First-principles data

DFT (r2SCAN) predicts that Mn$_8$Ni$_6$Ge$_3$ in Pm-3m has an average volume per atom of 14 A^3/atom.
DFT (r2SCAN) predicts that Lu6Co23 in Fm-3m has a formation energy of -0.2 eV/atom.